Computed values

| Formula | Symmetry | Case | Method | Remark | Result |
|---|---|---|---|---|---|
| LaPtGa3 | I-4m2 | - | r²SCAN | - | energy of formation -0.83 eV per atom |
| PtTh3Te2 | P4/mmm | - | HSE | - | calculated band gap 0.00 eV |
| Sc6MnBi2 | P-62m | - | GGA-PBEsol | - | volume 22.1 Å³ per atom |
| Hf6CoAl2 | P-62m | - | r²SCAN | - | bulk modulus 124 GPa |
| Ba2CdTeO6 | R-3 | - | r2SCAN with the gap of HSE06, with independent particles | - | film's extinction coefficient k at 193 nm 0.23; film's refractive index n at 193 nm 2.27 |
| AgZn2GaS4 | Pmn2_1 | - | r²SCAN | - | bulk modulus 73 GPa |
| Ti2NbZn | Fm-3m | (331) surface | r2SCAN+rVV10 | - | surface energy 2.28 J/m² |
| ferrous thiocyanate | C2/m | - | HSE | - | calculated least direct gap 3.04 eV |
| La2MgMnO6 | R-3 | - | r²SCAN | - | calculated band gap 2.99 eV |
| LaCoN3 | C2/m | temperature: 900, carriers: electrons, doping: 19 | r²SCAN | - | mobility of electrons at 900 K by AMSET along the second-best axis 1 cm²/(V s); share of polar phonons in the pure crystal's scattering of electrons at 900 K 95 %; rate at which polar phonons scatter electrons in the pure crystal at 900 K 429.9 per ps; mobility with 10¹⁹ electrons per cm³ at 900 K by AMSET 1 cm²/(V s); conductivity with 10¹⁹ electrons per cm³ at 900 K by AMSET 2 S/cm; peak power factor with electrons at 900 K by AMSET along the best axis 9.0 μW/(cm K²) |
| Ba3In2O6 | I4/mmm | temperature: 300, grain: 20, mass of: In, mass: 45.0 | Boltzmann equation in r2SCAN, with In's mass set to 45 | - | mean lattice thermal conductivity in grains of 20 nm at 300 K by the Boltzmann equation in r2SCAN, with one element's mass changed 1.94 W/(m K) |
| Hf2Pt3Zn | P-3m1 | (11-20) surface | r²SCAN | - | surface energy 1.56 J/m² |
| ScRh6P4 | P-6 | - | r2SCAN+rVV10, for the best-conducting or the mean polarisation | above a zero of ε1 at 0.89 eV that is too damped to count | energy of the lowest plasmon for the best-conducting or the mean polarisation 21.85 eV |
| RaMn2O(AsO4)2 | C2 | - | r2SCAN+U | - | bulk modulus 58 GPa |
| Y5SiS4 | I4/m | (001) surface | r²SCAN | - | work function 2.56 eV |
| Sr2Sn3O8 | C2/m | - | HSE | - | calculated least direct gap 4.48 eV; calculated band gap with spin-orbit coupling 4.11 eV |
| YGa3 | Pm-3m | - | r²SCAN | - | bulk modulus 73 GPa |
| Cu6AgGa6 | Immm | (031) surface | r²SCAN | - | work function 4.47 eV |
| Sc2O2Se | P6_3/mmc | - | r²SCAN | - | bulk modulus 138 GPa |
| MgTaIr2 | I4/mmm | - | r²SCAN | - | shear modulus 123 GPa; Young's modulus 315 GPa |
| Li4Mn3Fe3Sb2O16 | P1 | - | derived from displacements and Berry phases for the dielectric response (r2SCAN+U) | - | mean frequency of the polar vibrations 330 cm⁻¹ |
| Sr2TmTaO6 | P2_1/c | - | r²SCAN | 4f moments left out | net moment 0.00 μB per atom |
| Al2TcCl6 | Fm-3m | - | HSE | - | calculated least direct gap 2.26 eV |
| calcium fluorotitanate | Fm-3m | - | HSE | - | calculated least direct gap 7.08 eV |